Simulation summary

MACE-MPA-0 (machine-learned potential) predicts that WHfO4 (#4) has a cell volume per atom of 11.8 Å³/atom.

LAK predicts that AlScBi2O6 (#146) (superlattice period 1 + 1) has a CBM effective mass of 0.55 mₑ.

rev-vdW-DF2 gives a sheet of SnSb2Te4 (bilayer, 180° twist, Te on top of Te) a lattice parameter a of 4.334 Å, a nearest-neighbor distance averaged over all atoms of 3.073 Å, a separation of the outermost nuclei along the surface normal of 26.23 Å and a center-to-center interlayer distance of 15.06 Å.

r2SCAN predicts that Cu2PdSn (Pmn21) has a D(E) averaged from about 0.4 eV below to about 0.4 eV above E_F of 0.327 states/eV per atom.

r2SCAN predicts that a sheet of WS2 (bilayer, 180° twist, S on top of S) has a computed energy gap of 1.73 eV.

LDA gives BeBrCl (#49) (superlattice period 2 + 2) a cell volume per atom of 22.2 Å³/atom.

PBE gives SbAlNAs (#156) (remark: doubtful) a D(E) averaged from about 0.4 eV below to about 0.4 eV above E_F of 0.139 states/eV per atom.

PBE+D3(BJ) gives a sheet of NbS2 (two layers, turned 180°, S over a hollow) a D(E) averaged from about 0.2 eV below to about 0.2 eV above E_F of 0.830 states/eV per atom and a bilayer binding energy of 0.578 J m-2.